Simulation summary

formula, space group, method, formation energy from the elements [eV per atom]
Hg2PdF4, "Immm, #71", rev-vdW-DF2, -1.22